Relaxed structures from a DFT study of one NO molecule in organosilicate glass (SiCOH) with one methyl group to each Si (modelled as Si22C22O33H66)

They can include metastable forms, forms that only their symmetry keeps from distorting, and reference structures, such as a clean host or a free molecule. Many lattices were held, and may come from another functional. Learned potentials proposed many of the starting structures, and made any amorphous part.

A cell of the film with one added NO (22 C, 66 H, 1 N, 34 O and 22 Si atoms, net moment 1 μB), relaxed in r2SCAN+rVV10:
145
Lattice="11.0894 -0.0019 -0.0105 -0.0254 12.0279 0.3979 -0.02 0.3939 12.4046" pbc="T T T"
C 5.855 2.074 0.117
H 0.975 1.744 0.315
O 1.311 7.077 0.316
C 0.809 2.82 0.426
O 5.566 4.872 0.564
H 10.863 2.958 0.736
O 6.167 7.383 0.985
H 6.223 1.879 1.129
O 3.519 3.323 1.147
Si 6.361 9.009 1.121
O 3.687 6.605 1.246
Si 5.232 6.164 1.503
H 3.981 9.505 1.47
Si 2.112 6.581 1.649
Si 1.989 3.49 1.666
H 9.299 4.198 1.822
H 8.889 2.474 1.875
H 10.056 7.122 1.889
O 1.675 5.056 2.003
O 7.749 9.264 1.955
C 4.902 9.72 2.024
H 4.988 10.807 2.127
H 7.652 3.688 2.216
H 8.52 6.3 2.197
H 0.807 10.97 2.222
H 10.516 12.067 2.166
C 8.711 3.444 2.354
C 9.283 6.945 2.641
H 0.883 0.46 2.743
H 1.99 8.731 2.832
C 0.212 11.665 2.826
H 7.472 12.088 2.895
H 4.797 9.296 3.03
O 1.869 2.68 3.071
C 1.796 7.684 3.086
Si 8.542 8.537 3.175
C 5.465 5.762 3.285
H 6.121 0.644 3.456
H 6.495 5.503 3.55
H 9.737 6.406 3.475
H 0.771 7.618 3.458
H 4.825 4.913 3.553
O 9.724 9.508 3.682
H 5.175 6.611 3.914
H 2.47 7.423 3.91
C 6.981 12.03 3.873
H 6.643 10.996 4.003
Si 9.143 3.367 4.145
Si 10.542 10.788 4.245
O 10.749 3.32 4.356
O 7.455 8.304 4.374
Si 1.214 2.918 4.548
Si 8.152 0.488 4.832
H 4.273 1.382 4.837
O 8.439 2.079 4.815
O 8.57 4.679 4.915
H 2.108 5.182 4.897
H 3.745 11.734 5.012
O 9.547 11.748 5.091
O 1.311 1.502 5.341
O 0.593 10.241 5.276
C 3.955 0.479 5.37
C 2.148 4.234 5.443
H 3.203 3.953 5.541
H 10.365 7.383 5.569
O 5.745 3.402 5.705
H 0.119 5.834 5.707
Si 7.333 8.143 5.986
H 4.892 7.995 6.147
C 10.442 6.461 6.156
H 5.444 9.685 6.224
Si 2.412 0.804 6.322
Si 8.841 5.549 6.262
O 7.592 6.591 6.415
H 1.797 7.889 6.359
H 4.763 12.182 6.398
H 1.761 4.391 6.455
C 5.664 8.661 6.548
O 8.502 9.07 6.635
O 7.439 12.154 6.658
N 6.176 3.256 6.778
Si 0.939 10.132 6.863
H 10.789 6.731 7.158
C 1.958 8.625 7.152
H 3.023 8.872 7.177
O 1.761 11.458 7.321
O 8.829 4.529 7.527
O 2.725 1.801 7.576
H 5.596 8.63 7.641
O 10.663 10.091 7.733
H 3.237 6.118 7.887
H 4.619 5.022 8.043
Si 9.18 9.54 8.024
O 8.972 1.211 8.137
H 1.69 8.158 8.104
Si 7.752 12.178 8.252
H 5.778 1.468 8.431
C 3.963 5.704 8.594
O 8.274 10.695 8.702
C 6.236 0.539 8.784
O 0.377 1.818 8.75
Si 1.957 2.095 8.988
H 4.578 6.528 8.969
O 9.222 8.287 9.034
H 5.474 11.764 9.065
Si 8.893 4.616 9.156
Si 9.956 1.734 9.321
O 2.145 3.664 9.365
O 9.94 5.802 9.544
H 6.835 5.902 9.468
H 6.518 4.169 9.573
H 3.277 8.693 9.712
O 9.471 3.224 9.751
H 6.437 0.647 9.854
C 7.227 4.954 9.853
Si 3.093 4.837 9.965
Si 9.941 7.32 10.12
C 2.666 0.983 10.277
H 3.748 1.132 10.347
O 0.406 7.792 10.268
H 2.462 11.968 10.389
C 9.876 0.607 10.78
O 2.165 5.875 10.808
C 3.075 8.603 10.783
H 7.249 5.019 10.946
H 10.175 11.625 10.905
O 4.142 4.145 11
Si 1.719 7.406 11.141
H 8.856 0.533 11.173
H 2.814 9.598 11.16
H 2.235 1.147 11.269
H 3.995 8.285 11.284
H 7.34 9.767 11.269
H 5.607 10.138 11.284
H 10.517 0.965 11.591
H 7.98 7.26 11.603
C 9.058 7.397 11.721
H 6.701 2.62 11.868
H 0.903 3.69 11.851
C 6.531 10.194 11.869
H 6.758 11.256 12.019
H 5.299 1.575 12.181
H 9.223 8.349 12.233
H 9.424 6.6 12.375
Si 4.723 3.934 12.501

A cell of the film with one added NO (22 C, 66 H, 1 N, 34 O and 22 Si atoms, net moment 1 μB), relaxed in r2SCAN+rVV10:
145
Lattice="11.0894 -0.0019 -0.0105 -0.0254 12.0279 0.3979 -0.02 0.3939 12.4046" pbc="T T T"
C 5.849 2.073 0.128
H 0.969 1.745 0.295
O 1.299 7.079 0.321
C 0.807 2.822 0.404
O 5.563 4.869 0.575
H 10.857 2.966 0.7
O 6.152 7.39 0.969
H 6.215 1.882 1.142
O 3.511 3.321 1.149
Si 6.356 9.014 1.118
O 3.676 6.599 1.243
Si 5.224 6.17 1.501
H 3.979 9.518 1.478
Si 1.976 3.487 1.656
Si 2.103 6.577 1.65
H 9.319 4.187 1.833
H 8.918 2.461 1.89
H 10.045 7.101 1.882
O 7.748 9.257 1.949
O 1.662 5.051 1.998
C 4.903 9.724 2.031
H 4.994 10.81 2.144
H 7.672 3.671 2.218
H 8.507 6.287 2.196
H 0.804 10.963 2.215
H 10.518 12.065 2.164
C 8.731 3.433 2.363
H 7.487 0.094 2.499
C 9.273 6.93 2.636
H 0.886 0.449 2.743
H 1.982 8.723 2.839
C 0.212 11.657 2.823
H 4.799 9.291 3.034
O 1.842 2.671 3.056
C 1.789 7.675 3.091
Si 8.541 8.528 3.168
C 5.467 5.79 3.286
H 6.117 0.668 3.474
H 9.727 6.393 3.472
H 0.764 7.608 3.463
H 4.843 4.933 3.566
H 6.5 5.548 3.552
O 9.732 9.491 3.67
H 5.165 6.641 3.907
H 2.464 7.413 3.915
C 6.975 12.051 3.876
H 6.635 11.016 3.993
Si 9.153 3.369 4.157
Si 10.541 10.775 4.238
O 10.758 3.353 4.385
O 7.457 8.302 4.37
Si 1.22 2.923 4.544
Si 8.155 0.485 4.835
H 4.275 1.357 4.836
O 8.466 2.073 4.83
O 8.55 4.671 4.921
H 2.145 5.177 4.874
H 3.719 11.719 5.002
O 9.539 11.729 5.082
O 1.306 1.507 5.339
O 0.59 10.234 5.275
C 3.94 0.458 5.364
C 2.192 4.227 5.417
H 3.246 3.934 5.48
H 10.371 7.356 5.557
N 5.85 3.254 5.672
H 0.112 5.802 5.727
Si 7.33 8.14 5.982
H 4.889 7.99 6.14
C 10.436 6.442 6.159
H 5.437 9.681 6.198
Si 2.404 0.801 6.319
Si 8.828 5.54 6.268
H 1.837 4.386 6.441
O 7.586 6.59 6.416
H 1.795 7.887 6.366
H 4.743 12.146 6.392
C 5.658 8.662 6.534
O 8.497 9.067 6.632
O 7.445 12.153 6.662
O 6.079 3.364 6.81
Si 0.933 10.13 6.862
H 10.776 6.725 7.16
C 1.957 8.626 7.156
H 3.021 8.875 7.178
O 1.745 11.461 7.322
O 8.82 4.522 7.534
O 2.727 1.8 7.568
H 5.587 8.643 7.628
O 10.657 10.083 7.732
H 3.246 6.167 7.918
Si 9.175 9.53 8.022
O 8.998 1.195 8.129
H 4.64 5.086 8.059
H 1.689 8.163 8.11
Si 7.765 12.173 8.256
H 5.819 1.497 8.414
C 3.973 5.745 8.621
O 8.271 10.685 8.705
C 6.258 0.567 8.786
O 0.391 1.828 8.762
Si 1.972 2.106 8.984
H 4.575 6.57 9.017
O 9.217 8.273 9.026
H 5.482 11.803 9.078
Si 8.887 4.603 9.162
Si 9.968 1.726 9.321
O 2.165 3.679 9.346
H 6.82 5.876 9.476
H 6.517 4.141 9.585
O 9.932 5.79 9.555
H 3.274 8.69 9.721
O 9.465 3.21 9.753
H 6.46 0.688 9.854
C 7.221 4.932 9.861
Si 3.1 4.85 9.971
Si 9.93 7.311 10.121
C 2.691 1.003 10.276
H 3.775 1.146 10.331
O 0.394 7.784 10.271
H 2.478 11.987 10.4
C 9.889 0.592 10.775
O 2.16 5.875 10.819
C 3.057 8.611 10.79
H 10.212 11.618 10.9
O 4.142 4.149 11.006
H 7.243 4.998 10.953
Si 1.708 7.406 11.147
H 2.778 9.608 11.149
H 8.864 0.495 11.152
H 2.273 1.18 11.27
H 3.973 8.31 11.308
H 7.334 9.784 11.268
H 5.599 10.145 11.284
H 10.51 0.959 11.598
H 7.96 7.261 11.59
C 9.038 7.395 11.716
H 0.915 3.691 11.83
H 6.697 2.615 11.881
C 6.523 10.206 11.869
H 6.744 11.269 12.02
H 5.293 1.573 12.196
H 9.202 8.348 12.229
H 9.396 6.597 12.373
Si 4.719 3.934 12.509

A cell of the film with one added NO (22 C, 66 H, 1 N, 34 O and 22 Si atoms, net moment 1 μB), relaxed in r2SCAN+rVV10:
145
Lattice="11.0894 -0.0019 -0.0105 -0.0254 12.0279 0.3979 -0.02 0.3939 12.4046" pbc="T T T"
C 5.874 2.065 0.165
Si 4.761 3.53 0.152
H 1.127 1.7 0.331
O 1.333 7.057 0.315
O 10.678 9.658 0.437
C 0.874 2.754 0.483
O 5.601 4.862 0.592
H 10.926 2.794 0.812
O 6.169 7.386 0.973
Si 6.361 9.017 1.057
H 6.273 1.887 1.168
O 3.558 3.33 1.23
O 3.701 6.574 1.255
H 3.974 9.544 1.341
Si 5.254 6.164 1.514
Si 2.017 3.48 1.725
Si 2.128 6.567 1.655
H 8.94 2.521 1.811
H 9.449 4.22 1.792
H 10.063 7.189 1.855
O 7.729 9.297 1.914
C 4.887 9.758 1.91
O 1.671 5.049 2.016
H 4.983 10.846 1.997
H 7.759 3.802 2.103
H 10.697 12.074 2.132
H 8.541 6.357 2.188
C 8.796 3.497 2.289
H 1.056 11.098 2.413
C 9.3 7.015 2.618
H 2.03 8.732 2.798
H 0.881 0.596 2.883
H 4.758 9.354 2.921
C 0.324 11.748 2.904
H 7.446 12.051 2.862
C 1.812 7.695 3.073
Si 8.549 8.61 3.138
O 1.894 2.71 3.151
C 5.504 5.795 3.301
H 6.09 0.606 3.417
H 0.781 7.656 3.433
H 9.767 6.489 3.452
H 4.884 4.936 3.59
H 6.54 5.561 3.562
O 9.724 9.609 3.605
C 6.961 12.006 3.843
H 5.201 6.65 3.917
H 2.471 7.437 3.911
H 6.641 10.971 3.997
Si 9.136 3.394 4.099
Si 10.552 10.845 4.243
O 10.729 3.299 4.392
O 7.489 8.39 4.364
Si 1.199 2.93 4.612
O 8.361 2.122 4.723
Si 8.127 0.522 4.783
O 8.558 4.721 4.838
H 3.774 11.929 4.939
H 4.35 1.515 5.006
H 2.102 5.194 4.984
O 9.542 11.816 5.061
O 0.542 10.237 5.302
C 3.983 0.559 5.399
O 1.307 1.514 5.405
C 2.107 4.247 5.534
H 10.343 7.421 5.539
H 0.096 5.871 5.639
H 3.152 3.949 5.675
Si 7.353 8.195 5.972
C 10.42 6.486 6.104
H 4.909 8.079 6.111
Si 8.817 5.574 6.197
H 5.48 9.757 6.237
H 1.761 7.885 6.342
Si 2.429 0.805 6.355
O 7.582 6.629 6.363
H 4.76 12.153 6.4
H 1.681 4.413 6.529
C 5.686 8.723 6.535
O 7.437 12.202 6.622
O 8.531 9.087 6.657
Si 0.925 10.132 6.878
H 10.769 6.733 7.112
C 1.91 8.597 7.158
H 2.976 8.83 7.216
O 1.81 11.426 7.303
O 8.802 4.537 7.448
O 2.725 1.757 7.646
H 5.61 8.664 7.627
O 10.662 10.148 7.774
H 3.165 5.992 7.912
H 4.524 4.867 8.046
Si 9.175 9.596 8.05
O 8.977 1.258 8.106
H 1.612 8.108 8.09
Si 7.744 12.241 8.215
H 5.813 1.604 8.302
C 3.901 5.572 8.606
C 6.228 0.676 8.712
O 8.241 10.756 8.682
O 0.39 1.659 8.842
H 4.545 6.388 8.948
H 5.436 11.927 9.011
Si 1.962 1.978 9.071
Si 8.906 4.634 9.071
O 9.209 8.385 9.108
Si 9.94 1.743 9.324
H 6.789 5.814 9.449
O 9.909 5.865 9.422
O 2.114 3.539 9.492
H 6.565 4.064 9.523
O 9.576 3.286 9.665
H 3.299 8.542 9.656
H 6.411 0.828 9.781
C 7.238 4.881 9.806
Si 3.054 4.749 10.02
Si 9.921 7.331 10.113
C 2.698 0.84 10.322
O 0.392 7.773 10.293
H 3.77 1.035 10.434
H 2.551 11.834 10.377
C 3.113 8.487 10.732
C 9.674 0.709 10.828
O 2.109 5.804 10.823
H 7.275 4.922 10.899
H 9.733 11.672 10.989
O 4.133 4.126 11.066
Si 1.716 7.354 11.134
H 2.901 9.5 11.09
H 4.027 8.138 11.223
H 7.376 9.656 11.211
H 5.652 10.059 11.179
H 2.23 0.929 11.306
H 8.678 0.878 11.253
H 10.408 0.951 11.604
H 7.955 7.089 11.559
C 9.022 7.279 11.706
C 6.568 10.13 11.776
H 6.7 2.607 11.89
H 0.912 3.663 11.923
H 6.817 11.193 11.871
H 5.315 1.557 12.257
H 9.42 6.474 12.332
H 9.115 8.214 12.262
N 0.71 10.143 12.636

A cell of the film with one added NO (22 C, 66 H, 1 N, 34 O and 22 Si atoms, net moment 1 μB), relaxed in r2SCAN+rVV10:
145
Lattice="11.0894 -0.0019 -0.0105 -0.0254 12.0279 0.3979 -0.02 0.3939 12.4046" pbc="T T T"
C 5.878 2.064 0.169
Si 4.758 3.524 0.152
H 1.139 1.686 0.314
O 1.316 7.043 0.317
C 0.876 2.735 0.484
N -0.006 9.543 0.486
O 5.594 4.859 0.586
H 10.931 2.761 0.823
O 6.153 7.388 0.955
Si 6.349 9.017 1.051
H 6.273 1.892 1.174
O 3.56 3.318 1.234
O 3.689 6.565 1.248
H 3.966 9.543 1.361
Si 5.245 6.164 1.504
Si 2.018 3.465 1.726
Si 2.116 6.553 1.654
H 8.938 2.517 1.807
H 9.446 4.216 1.786
H 10.061 7.184 1.844
O 7.726 9.291 1.896
C 4.884 9.754 1.923
O 1.666 5.033 2.014
H 4.981 10.841 2.015
H 7.756 3.796 2.098
H 10.672 12.052 2.111
H 8.536 6.351 2.175
C 8.793 3.493 2.284
H 1.069 11.142 2.419
C 9.296 7.009 2.605
H 2.048 8.712 2.811
H 0.817 0.636 2.871
H 4.765 9.344 2.933
C 0.303 11.762 2.895
H 7.433 12.052 2.868
C 1.808 7.677 3.076
Si 8.546 8.604 3.121
O 1.899 2.698 3.154
C 5.504 5.805 3.292
H 6.081 0.602 3.431
H 9.761 6.483 3.442
H 0.773 7.658 3.425
H 6.541 5.568 3.547
H 4.882 4.952 3.591
O 9.719 9.607 3.586
H 5.21 6.665 3.903
H 2.454 7.401 3.918
C 6.953 12.003 3.852
H 6.635 10.967 4.003
Si 9.136 3.391 4.093
Si 10.546 10.841 4.231
O 7.483 8.386 4.345
O 10.73 3.298 4.381
Si 1.197 2.924 4.612
O 8.367 2.116 4.718
Si 8.128 0.517 4.785
O 8.557 4.714 4.837
H 4.348 1.531 5.038
H 2.101 5.187 4.991
H 3.78 11.949 4.951
O 9.538 11.803 5.059
O 0.543 10.23 5.283
C 3.979 0.572 5.418
O 1.296 1.51 5.409
C 2.102 4.238 5.538
H 10.336 7.415 5.532
H 0.092 5.867 5.647
H 3.146 3.939 5.684
Si 7.343 8.189 5.952
C 10.413 6.485 6.104
H 4.897 8.072 6.081
Si 8.811 5.57 6.194
H 5.468 9.75 6.213
O 7.573 6.624 6.348
H 1.749 7.867 6.337
Si 2.416 0.802 6.363
H 4.752 12.161 6.423
H 1.672 4.402 6.532
C 5.672 8.715 6.509
O 8.515 9.084 6.639
O 7.447 12.206 6.629
Si 0.92 10.121 6.861
H 10.756 6.74 7.111
C 1.905 8.587 7.145
H 2.973 8.82 7.193
O 1.802 11.414 7.294
O 8.796 4.539 7.45
H 5.592 8.653 7.601
O 2.695 1.747 7.66
O 10.653 10.135 7.749
H 3.165 5.976 7.908
H 4.517 4.844 8.048
Si 9.168 9.582 8.031
O 9.013 1.228 8.116
H 1.614 8.109 8.085
Si 7.762 12.232 8.221
H 5.847 1.615 8.312
C 3.897 5.554 8.605
C 6.253 0.683 8.721
O 8.239 10.738 8.678
H 4.545 6.368 8.947
O 0.408 1.584 8.95
H 5.455 11.941 9.019
Si 1.975 1.96 9.108
Si 8.916 4.621 9.074
O 9.207 8.361 9.078
Si 9.94 1.717 9.361
O 9.915 5.852 9.432
O 2.094 3.534 9.501
H 6.579 4.038 9.547
H 6.795 5.788 9.47
O 9.6 3.275 9.651
H 3.279 8.561 9.669
H 6.437 0.83 9.79
C 7.252 4.857 9.823
Si 3.045 4.74 10.02
Si 9.914 7.327 10.106
C 2.808 0.875 10.345
O 0.383 7.774 10.294
H 3.872 1.123 10.403
H 2.695 11.858 10.426
C 3.091 8.498 10.745
O 2.106 5.804 10.818
C 9.587 0.724 10.876
H 7.298 4.901 10.916
O 4.123 4.116 11.068
Si 1.704 7.348 11.137
H 2.869 9.508 11.105
H 9.64 11.679 11.071
H 8.576 0.923 11.248
H 4.008 8.159 11.238
H 7.33 9.666 11.188
H 5.609 10.085 11.192
H 2.38 0.961 11.347
H 7.935 7.13 11.543
H 10.289 0.977 11.677
C 9.004 7.304 11.693
C 6.536 10.142 11.772
H 6.706 2.609 11.898
H 0.9 3.659 11.931
H 6.796 11.202 11.872
H 9.116 8.245 12.238
H 5.325 1.552 12.262
H 9.386 6.501 12.33
O 0.806 10.553 12.353

A cell of the film with one added NO (22 C, 66 H, 1 N, 34 O and 22 Si atoms, net moment 1 μB), relaxed in r2SCAN+rVV10:
145
Lattice="11.0894 -0.0019 -0.0105 -0.0254 12.0279 0.3979 -0.02 0.3939 12.4046" pbc="T T T"
H 0.875 1.936 0.148
C 5.772 2.009 0.186
O 1.436 7.191 0.247
C 0.712 3.007 0.305
H 10.762 3.135 0.606
O 5.558 4.811 0.566
O 6.279 7.285 0.997
O 3.424 3.373 1.089
Si 6.48 8.913 1.087
O 2.981 0.315 1.169
H 6.064 1.797 1.219
O 3.761 6.63 1.256
H 4.106 9.545 1.339
Si 5.281 6.111 1.509
Si 1.892 3.602 1.581
Si 2.175 6.676 1.608
H 8.941 2.435 1.937
H 9.302 4.169 1.906
C 5.016 9.676 1.933
O 1.658 5.172 1.959
H 10.117 7.07 1.98
O 7.835 9.195 1.965
H 5.192 10.748 2.064
H 7.658 3.613 2.241
H 8.578 6.249 2.249
H 0.598 11.126 2.156
H 10.153 11.992 2.165
N 3.302 0.379 2.287
C 8.718 3.397 2.413
H 0.497 0.634 2.635
C 9.331 6.888 2.717
H 2.071 8.843 2.761
C 11.032 11.738 2.772
H 4.843 9.243 2.926
O 1.707 2.748 2.954
C 1.856 7.802 3.026
H 7.414 12.026 2.955
Si 8.579 8.484 3.225
C 5.503 5.694 3.29
H 0.824 7.759 3.382
H 6.033 0.537 3.496
H 4.868 4.837 3.547
H 6.532 5.443 3.561
H 9.77 6.343 3.555
O 9.745 9.456 3.765
H 5.201 6.536 3.924
H 2.511 7.54 3.865
C 6.915 11.955 3.929
H 6.613 10.911 4.06
Si 9.096 3.316 4.217
Si 10.477 10.815 4.262
O 7.458 8.278 4.397
Si 1.191 2.912 4.495
O 10.696 3.233 4.473
H 2.058 5.196 4.804
Si 8.068 0.448 4.89
O 8.339 2.041 4.856
O 8.534 4.635 4.978
H 4.512 1.362 5.151
O 1.43 1.48 5.224
O 0.611 10.364 5.24
O 9.465 11.708 5.16
H 3.935 11.751 5.185
C 2.148 4.245 5.34
H 3.211 3.98 5.375
C 4.067 0.461 5.589
H 10.343 7.33 5.591
H 0.081 5.778 5.781
Si 7.308 8.122 6.01
H 4.866 7.982 6.113
C 10.404 6.424 6.203
H 5.418 9.671 6.199
Si 2.431 0.833 6.336
Si 8.795 5.521 6.314
H 1.709 7.922 6.323
H 1.819 4.387 6.374
O 7.552 6.572 6.443
C 5.628 8.648 6.53
O 8.461 9.044 6.689
H 4.75 12.101 6.723
O 7.374 12.12 6.723
Si 0.928 10.191 6.828
H 3.019 8.918 6.98
C 1.955 8.682 7.07
H 10.745 6.717 7.201
O 1.724 11.513 7.34
O 2.622 1.89 7.563
O 8.777 4.536 7.605
H 5.533 8.62 7.622
O 10.647 10.097 7.686
H 4.553 4.879 7.947
H 3.247 6.069 7.863
Si 9.184 9.535 8.045
H 1.776 8.253 8.059
O 8.88 1.236 8.194
Si 7.706 12.153 8.313
H 5.71 1.405 8.442
C 3.981 5.607 8.533
O 0.272 1.912 8.738
O 8.291 10.689 8.746
C 6.185 0.501 8.843
H 4.674 6.386 8.864
Si 1.858 2.133 8.983
O 9.283 8.298 9.074
Si 8.873 4.663 9.227
H 5.435 11.711 9.166
Si 9.876 1.773 9.36
O 2.091 3.681 9.42
O 9.989 5.801 9.575
H 6.916 6.09 9.588
H 3.446 8.614 9.599
H 6.478 4.38 9.66
O 9.368 3.243 9.835
H 6.385 0.671 9.906
C 7.243 5.107 9.947
Si 3.126 4.809 9.954
Si 10.049 7.329 10.126
C 2.516 0.945 10.228
O 0.526 7.782 10.183
H 2.349 11.953 10.249
H 3.587 1.102 10.39
C 3.208 8.611 10.667
C 9.862 0.619 10.801
O 2.289 5.903 10.822
H 10.178 11.65 10.899
O 4.181 4.087 10.963
H 7.273 5.142 11.041
H 2.953 9.635 10.96
Si 1.84 7.447 11.078
H 8.851 0.511 11.211
H 2.012 1.024 11.193
H 4.108 8.315 11.219
H 5.807 9.952 11.197
H 7.544 9.619 11.268
H 10.507 0.973 11.609
H 0.821 3.912 11.751
H 8.205 7.254 11.761
C 9.285 7.42 11.787
C 6.703 10.048 11.819
H 6.903 11.119 11.938
H 6.666 2.553 12.003
H 5.232 1.522 12.199
H 9.472 8.381 12.275
H 9.726 6.639 12.414
Si 4.683 3.897 12.497

A cell of the film with one added NO (22 C, 66 H, 1 N, 34 O and 22 Si atoms, net moment 1 μB), relaxed in r2SCAN+rVV10:
145
Lattice="11.0894 -0.0019 -0.0105 -0.0254 12.0279 0.3979 -0.02 0.3939 12.4046" pbc="T T T"
H 0.735 1.974 0.16
C 5.711 1.978 0.203
C 0.661 3.062 0.257
H 10.714 3.296 0.497
O 5.537 4.774 0.594
O 6.284 7.253 0.971
O 3.37 3.366 1.089
Si 6.486 8.883 1.06
H 6.001 1.764 1.236
O 3.758 6.625 1.23
H 4.111 9.523 1.276
N 2.877 0.286 1.399
Si 5.272 6.1 1.504
Si 1.832 3.621 1.558
Si 2.172 6.693 1.579
O 1.632 5.199 1.928
C 5.014 9.647 1.884
H 9.015 2.437 1.972
H 9.354 4.176 1.957
H 10.112 7.045 1.994
O 7.829 9.167 1.956
H 5.181 10.719 2.026
H 10.194 11.947 2.123
H 7.706 3.597 2.234
H 0.629 11.067 2.167
H 8.572 6.227 2.266
O 3.505 0.478 2.36
C 8.763 3.395 2.442
H 0.516 0.603 2.611
C 9.324 6.869 2.731
H 2.128 8.856 2.737
C 11.056 11.701 2.755
O 1.587 2.784 2.929
H 4.822 9.211 2.872
C 1.863 7.826 2.994
H 7.401 12.027 2.954
Si 8.57 8.468 3.224
C 5.48 5.716 3.294
H 0.821 7.824 3.325
H 6.021 0.522 3.506
H 4.831 4.873 3.562
H 6.504 5.453 3.574
H 9.761 6.332 3.573
H 2.485 7.535 3.849
O 9.733 9.448 3.758
H 5.188 6.573 3.911
C 6.905 11.944 3.928
H 6.608 10.897 4.049
Si 9.082 3.314 4.256
Si 10.474 10.802 4.251
O 7.453 8.27 4.399
Si 1.166 2.925 4.498
O 10.671 3.24 4.575
H 2.037 5.209 4.797
Si 8.062 0.437 4.886
O 8.312 2.033 4.865
O 8.488 4.628 5.005
O 9.468 11.718 5.132
H 4.528 1.347 5.176
O 1.447 1.486 5.201
O 0.6 10.353 5.237
H 3.943 11.744 5.183
H 3.22 3.994 5.307
C 2.155 4.252 5.316
C 4.067 0.446 5.595
H 10.333 7.29 5.597
H 0.05 5.731 5.827
Si 7.296 8.127 6.012
H 4.856 8 6.11
C 10.378 6.396 6.229
H 5.415 9.688 6.168
Si 2.427 0.831 6.328
Si 8.757 5.514 6.341
H 1.7 7.921 6.317
H 1.864 4.38 6.364
O 7.525 6.579 6.461
C 5.618 8.671 6.519
O 8.455 9.044 6.689
H 4.735 12.069 6.735
O 7.386 12.093 6.723
Si 0.919 10.185 6.826
H 3.014 8.914 6.969
C 1.951 8.68 7.064
H 10.715 6.705 7.223
O 1.706 11.517 7.329
O 2.622 1.883 7.557
O 8.719 4.533 7.634
H 5.517 8.664 7.611
O 10.643 10.085 7.69
H 3.312 6.092 7.859
H 4.605 4.89 7.961
Si 9.178 9.524 8.049
H 1.774 8.248 8.053
O 8.907 1.221 8.181
Si 7.722 12.146 8.312
H 5.761 1.442 8.442
C 4.032 5.623 8.54
C 6.209 0.524 8.841
O 0.288 1.92 8.752
O 8.292 10.679 8.757
H 4.727 6.395 8.882
Si 1.873 2.159 8.979
O 9.27 8.282 9.075
H 5.438 11.753 9.158
Si 8.859 4.65 9.254
Si 9.889 1.761 9.359
O 2.103 3.719 9.373
O 9.985 5.786 9.58
H 3.455 8.624 9.562
H 6.475 4.371 9.745
H 6.919 6.081 9.7
O 9.363 3.224 9.841
H 6.41 0.683 9.905
Si 3.141 4.828 9.942
C 7.251 5.089 10.025
Si 10.051 7.318 10.122
O 0.525 7.782 10.154
C 2.555 1.021 10.259
H 3.645 1.113 10.308
H 2.289 12.014 10.39
C 3.204 8.639 10.627
C 9.874 0.592 10.788
O 2.303 5.926 10.802
H 2.937 9.666 10.898
H 10.152 11.617 10.865
O 4.162 4.084 10.97
Si 1.845 7.469 11.048
H 7.314 5.1 11.118
H 8.872 0.511 11.223
H 4.1 8.361 11.194
H 7.576 9.57 11.249
H 5.843 9.916 11.161
H 2.154 1.221 11.256
H 10.552 0.916 11.583
H 0.856 3.906 11.688
H 8.236 7.233 11.791
C 9.315 7.409 11.796
C 6.734 10.008 11.791
H 6.941 11.078 11.905
H 6.608 2.518 12.024
H 5.172 1.493 12.21
H 9.503 8.373 12.279
H 9.775 6.633 12.416
Si 4.64 3.881 12.511
O 1.425 7.617 12.622
